First-principles data

CO adsorbed on Si-terminated CoSi2(111) precovered with 8.1 O per nm², 1.12 nm² cell by r²SCAN+rVV10//rev-vdW-DF2 (remark: the same calculation in rev-vdW-DF2 missed its lab check on clean surfaces; the surface itself rearranges; the layer rearranges into a lower form than its reference; the layer has a lower arrangement that the search missed; the search may have missed a lower arrangement of the layer; may include a further rebuilding of the surface) -> adsorption energy (negative if bound) -1.45 eV, change in adsorption energy from the clean surface (positive if weaker) 0.30 eV
CH$_3$CHCH$_2$ adsorbed on CoAl(110) exposing both Al and Co atoms by optB88-vdW//rev-vdW-DF2 (remark: the same calculation in rev-vdW-DF2 missed its lab check) -> adsorption energy (negative if bound) -1.25 eV, formation energy (against CH4(g) and H2(g)) 1.55 eV
atomic N adsorbed on Mo(110), with half a layer of O in threefold hollows (2×1), coverage of 0.89 nm⁻² by vdW-DF2 (remark: not checked against measurements) -> adsorption energy (negative if bound) -5.80 eV, adsorption energy (against half a free N2 molecule) -0.69 eV
hexafluoroacetylacetone (enol) adsorbed on Ge(100)-(2×1), with one Cl on each dimer atom, molecular adsorbate, areal density 0.78 nm⁻² by rev-vdW-DF2//r²SCAN+rVV10 (remark: not checked against measurements) -> adsorption energy (negative if bound) -0.33 eV
H$_2$O$_2$ on an a-Al$_2$O$_3$ surface with an OH density of 7.2 nm⁻², molecular adsorbate, areal density 0.90 nm⁻² by HSE06-D3//r²SCAN+rVV10 (remark: not checked against measurements; one small patch, and a learned potential made the glass; the surface is metastable, as it has a lower form) -> adsorption energy (negative if bound) -1.17 eV
O$_3$ on acac-precovered Ru(0001) (2.5 acac/nm²), 1.59 nm² cell, acac: acetylacetonate by r²SCAN+rVV10//rev-vdW-DF2 (remark: the same calculation in rev-vdW-DF2 missed its lab check on clean surfaces; includes a transfer of charge that depends on the cell, and is probably overstated; an adsorbed state may be short-lived; only a state on top of the layer, and a chemisorbed one may have been missed; it may split as it lands) -> adsorption energy (negative if bound) -1.38 eV
Al(dmap)(CH3)2 adsorbed on Ni(111), dmap: 1-dimethylamino-2-propoxide by optB88-vdW//rev-vdW-DF2 (remark: the same calculation in rev-vdW-DF2 missed its lab check) -> adsorption energy (negative if bound) -1.38 eV, formation energy (against Al(s), CH4(g), H2O(g), NH3(g) and H2(g)) 2.53 eV
HfCl$_4$ adsorbed on F-terminated Si(111), with one F on each top Si atom, molecular adsorbate, areal density 0.87 nm⁻² by r²SCAN+rVV10 (remark: not checked against measurements; an idealized termination; at best metastable, as a reacted form is lower in r2SCAN+rVV10) -> adsorption energy (negative if bound) -0.36 eV
trimethylsiloxy-functionalized α-cristobalite SiO$_2$(101) (2.4 OSiMe3 and 2.4 OH per nm²) with adsorbed H$_2$, molecular adsorbate, areal density 0.61 nm⁻² by r²SCAN+rVV10 (remark: not checked against measurements; one of several forms of this termination) -> adsorption energy (negative if bound) -0.10 eV
EtSH adsorbed on bare Si0.5Ge0.5(100), with buckled dimers (p(2×2)), molecular adsorbate, areal density 0.82 nm⁻² by RPBE-D3//r²SCAN+rVV10 (remark: the same calculation in r2SCAN+rVV10 missed its lab check; one random arrangement of the alloy) -> adsorption energy (negative if bound) -1.10 eV
acetic acid adsorbed on hydroxylated monoclinic HfO2(-111), with 2.3 terminal OH, 2.3 bridging OH and 2.3 H2O per nm², coverage 0.76 per nm², intact by r²SCAN+rVV10 (remark: not checked against measurements; at best metastable, as a reacted form is lower in r2SCAN+rVV10) -> adsorption energy (negative if bound) -1.52 eV
adsorbed CH$_3$C(CH$_3$)O on Co(0001) by rev-vdW-DF2 (remark: this method missed its lab check) -> adsorption energy (negative if bound) -0.92 eV, formation energy (against CH4(g), H2O(g) and H2(g)) 1.95 eV